Calculated properties

Task: estimate the r2SCAN+rVV10 result for Cd2ZnBe7Te10 in Pmm2.
Answer: shear modulus 30 GPa and Young's modulus 77 GPa

Task: estimate the r2SCAN+rVV10 result for the (211) surface of BaSrSi in F-43m (remark: may be polar).
Answer: surface energy 0.7 J/m²

Q: What does r2SCAN's bands fitted to HSE06's (with spin-orbit coupling) give for SnGeTe₂ in Cc?
A: The band gap of the bands used, in HSE06 with spin-orbit coupling is 0.56 eV.

Q: What does r2SCAN, for the best-conducting or the mean polarisation give for Cu₃GaS₄ in P4̄3m?
A: The energy of the lowest plasmon for the best-conducting or the mean polarisation is 1.94 eV.

Q: What does r2SCAN+rVV10 give for K₂Sn₂O₃ in Pmmn?
A: The shear modulus is 23 GPa and the Young's modulus is 54 GPa.

Q: What does Boltzmann transport at a constant relaxation time (r2SCAN's bands fitted to HSE06's, with spin-orbit coupling) give for Sr₇Sn₂Bi₂ in R3̄m (temperature: 900, bands: hse06, doping: 19)?
A: The Seebeck coefficient with 10¹⁹ holes per cm³ at 900 K from the bands alone is 497 μV/K, the conductivity mass with 10¹⁹ holes per cm³ at 900 K is 5.25 mₑ, the complexity factor with 10¹⁹ holes per cm³ at 900 K is 0.4, the peak power factor with holes at 900 K for 10 fs is 12.8 μW/(cm K²), the peak power factor with holes at 900 K for 10 fs along the best axis is 16.4 μW/(cm K²) and the ratio of the best axis's peak power factor with holes at 900 K to the worst axis's at that doping is 3.0.

Q: What does r2SCAN give for FePdAs in P2₁/m?
A: The net magnetic moment is 0.0 μB per atom.

Q: What does strained cells' levels (r2SCAN, without spin-orbit coupling) give for BiAsTe₃ in R3m (temperature: 600, bands: hse06, carriers: holes, doping: 19)?
A: The holes' deformation potential is 3.5 eV.

Task: estimate the r2SCAN result for CoNiH₂ in Pmma.
Answer: bulk modulus 194 GPa

Task: estimate the perturbation theory (r2SCAN) result for Te8Se in C2 (temperature: 300, bands: hse06, carriers: holes, doping: 19).
Answer: electronic permittivity, as AMSET was given it 19.0

Q: What does PBEsol give for AcMgCdAl2 in P42/mmc?
A: The volume is 24 Å³ per atom.

Task: estimate the r2SCAN+rVV10 result for a (0001)-oriented surface of KNaZn₂As₂ in P3̄m1 (remark: may be polar).
Answer: surface energy 0.9 J/m²

Q: What does perturbation theory (r2SCAN) give for TlSe-type thallium indium disulfide in I4/mcm (temperature: 300, bands: hse06, carriers: electrons, doping: 19)?
A: The electronic permittivity, as AMSET was given it is 7.1.

Task: estimate the r2SCAN result for Li₅Cu₂Ge₂ in P3̄m1.
Answer: formation energy -0.3 eV per atom

Task: estimate the Boltzmann equation in PET-MAD, on a structure that the potential relaxed and DFT didn't result for CsKTiMoN₄ in Pca2₁ (temperature: 300).
Answer: mean lattice thermal conductivity at 300 K by the Boltzmann equation in a learned potential 1.35 W/(m K), lattice thermal conductivity in its best direction at 300 K by the Boltzmann equation in a learned potential 1.38 W/(m K), lattice thermal conductivity in its worst direction at 300 K by the Boltzmann equation in a learned potential 1.31 W/(m K), ratio of the best direction's lattice thermal conductivity to the worst's at 300 K by the Boltzmann equation in a learned potential 1.06, mean lattice thermal conductivity with one isotope of each element at 300 K by the Boltzmann equation in a learned potential 1.35 W/(m K) and mean width of the phonons, as a share of their frequency, at 300 K by the Boltzmann equation in a learned potential 5.32 %

Q: What does r2SCAN+rVV10 give for CsTaB₂O₆ in Pmn2₁?
A: The density is 4.97 g/cm³, the energy above competing phases is -9 meV/atom and the cohesive energy is 6.70 eV/atom.

Task: estimate the r2SCAN result for rhombohedral tricalcium silicate in R3m.
Answer: density 3.09 g/cm³, energy above competing phases 52 meV/atom and cohesive energy 6.04 eV/atom
Experiment gives it a density of 3.224 g/cm³ (hexagonal).

Task: estimate the r2SCAN+rVV10 result for CuHg₂CdGaTe₅ in C222₁.
Answer: density 6.80 g/cm³, energy above competing phases 18 meV/atom and cohesive energy 2.53 eV/atom

Task: estimate the r2SCAN result for Be3Sn2P4Se in I-4m2.
Answer: net magnetic moment 0.0 μB per atom

Task: estimate the r2SCAN result for LiMo₃N₄ in R3m.
Answer: shear modulus 131 GPa and Young's modulus 332 GPa

Q: What does r2SCAN give for Cu₃Au₃Nb₂Se₈ in R3m?
A: The bulk modulus is 35 GPa.

Task: estimate the r2SCAN+rVV10 result for silicon monoselenide (SiSe) in Cmc2₁.
Answer: volume 24 Å³ per atom

Q: What does Boltzmann equation in PET-MAD, on a structure that the potential relaxed and DFT didn't give for Ba₃BN₃ in P6₃/m (temperature: 300)?
A: The mean lattice thermal conductivity at 300 K by the Boltzmann equation in a learned potential is 1.07 W/(m K), the lattice thermal conductivity in its best direction at 300 K by the Boltzmann equation in a learned potential is 1.48 W/(m K), the lattice thermal conductivity in its worst direction at 300 K by the Boltzmann equation in a learned potential is 0.87 W/(m K), the ratio of the best direction's lattice thermal conductivity to the worst's at 300 K by the Boltzmann equation in a learned potential is 1.70, the mean lattice thermal conductivity with one isotope of each element at 300 K by the Boltzmann equation in a learned potential is 1.08 W/(m K) and the mean width of the phonons, as a share of their frequency, at 300 K by the Boltzmann equation in a learned potential is 7.19 %.

Q: What does r2SCAN give for aluminum metaborate (AlB₃O₆) in Pnma?
A: The density is 2.39 g/cm³, the energy above competing phases is 157 meV/atom and the cohesive energy is 6.49 eV/atom.

Task: estimate the r2SCAN result for the (10-13) surface of TiBeB in P63/mmc.
Answer: surface energy 2.9 J/m²

Task: estimate the r2SCAN result for Mg₂Be₄CO₄ in I4/mmm.
Answer: bulk modulus 136 GPa

Q: What does r2SCAN give for Ca₅Mg₁₂Al₁₂ in I4̄3m?
A: The net magnetic moment is 0.0 μB per atom.

Task: estimate the r2SCAN, for the best-conducting or the mean polarisation result for CoMn2N3 in Imm2 (remark: above a zero of ε1 at 1.13 eV that is too damped to count).
Answer: energy of the lowest plasmon for the best-conducting or the mean polarisation 9.76 eV

Q: What does r2SCAN give for a (101)-oriented surface of VS₃ in Pnnm?
A: The ionization potential is 5.8 eV.

Task: estimate the r2SCAN+rVV10 result for Sb₂Br₅Cl in P1.
Answer: calculated band gap 2.0 eV

Q: What does r2SCAN give for the (102) surface of Ir2Pt3P10 in P21/c?
A: The work function is 5.3 eV.

Task: estimate the Boltzmann equation in the hybrid HSE06 result for magnesium germanium nitride (MgGeN₂) in I4̄2d (temperature: 300).
Answer: mean lattice thermal conductivity at 300 K by the Boltzmann equation in HSE06 68.85 W/(m K), lattice thermal conductivity in its worst direction at 300 K by the Boltzmann equation in HSE06 67.02 W/(m K), ratio of the best direction's lattice thermal conductivity to the worst's at 300 K by the Boltzmann equation in HSE06 1.08, mean width of the phonons, as a share of their frequency, at 300 K by the Boltzmann equation in HSE06 0.36 % and share of the lattice thermal conductivity that is tunnelling between modes at 300 K by the Boltzmann equation in HSE06 0.57 %